Calculated properties

GGA-PBEsol run on La4Zn3 in R-3 finished: V/N = 25.9 Å³ per atom
GGA-PBEsol run on Nb4W2RuCu in R-3m, no. 166 finished: V/N = 15.9 Å³ per atom
r²SCAN run on Ba3Sn2O7 in Cmmm, no. 65 finished: V/N = 15.7 Å³ per atom
GGA-PBEsol run on MnAg5Al in P4/mmm, no. 123 (remark: doubtful) finished: V/N = 17.2 Å³ per atom
r²SCAN run on A15 Mo3Ge in Pm-3n finished: V/N = 15.0 Å³ per atom
LAK run on Al2SnTe in I-42d, no. 122 finished: V/N = 31.7 Å³ per atom
GGA-PBEsol run on LaNiSn2 in Cmcm, no. 63 finished: V/N = 22.9 Å³ per atom
r2SCAN+rVV10 run on Sc3CoGa3Ge2 in P-62m, no. 189, -1.5% [1-100] uniaxial strain finished: V/N = 16.4 Å³ per atom